HSE06 run on BeMgCd2Te4 [P-42m] (remark: doubtful: it includes the strain energy of another functional's geometry) finished: formation energy referenced to the P-43m phases of BeCd3Te4 and BeMg3Te4 = -0.342 meV/atom
PBEsol run on La2AgCu [Amm2] (remark: without LO-TO splitting) finished: highest optical phonon frequency at Γ = 143 cm-1
PET-OMat-S (machine-learned potential) run on molybdenum dinitride (MoN2) [P63/mmc, hexagonal], under 5 GPa pressure finished: V/N = 9.4 Å³/atom
PET-MAD-S 1.6 (machine-learned potential) run on MoZn6 [Fm-3m] finished: heat of formation = -0.04 eV per atom
PET-OMAD-S+D3(BJ) (machine-learned potential) run on xenon difluoride (XeF2) [I4/mmm, tetragonal], under 4 GPa pressure finished: V/N = 17.3 Å³/atom
PET-OMat-S (machine-learned potential) run on N3Ti2Y [P-3m1, trigonal], lattice fixed to that of YHf2N3 (remark: without LO-TO splitting) finished: highest optical phonon frequency at Γ = 454 cm-1
PBEsol+DMFT run on OTiZr3 [Pm-3m, cubic] finished: largest persistent d-electron local moment in the paramagnet = 0.263 μ_B, largest instantaneous d-electron local moment = 1.660 μ_B, QP mass enhancement = 1.125
PBEsol run on LaMg [P4/nmm, tetragonal] finished: ρ_0 × λ (∥ c) = 12.68 10⁻¹⁶ Ω m²
PBEsol run on BaHfO8Sb2 [P-3m1, trigonal] (remark: without LO-TO splitting) finished: highest optical phonon frequency at Γ = 926 cm-1
PBEsol run on Ni2Si2Ti [P4/mbm, tetragonal] finished: elastic stiffness coefficient c13 = 102.9 GPa, elastic stiffness coefficient c33 = 327.9 GPa, elastic stiffness coefficient c44 = 46.06 GPa, largest local magnetic moment (spin contribution) = 0.083 μ_B, Poisson's ratio (Voigt–Reuss–Hill average) = 0.328, aggregate compressional wave velocity V_P = 6.800 km s⁻¹
HSE06+BSE run on Mg3O4Zn [R-3m, rhombohedral] finished: binding energy of the lowest Q = 0 exciton = 0.536 eV, BSE refractive index at 589 nm = 1.884
MACE-MPA-0 (machine-learned potential) run on GeNi4Y [Cmmm, orthorhombic] finished: heat of formation = -0.50 eV per atom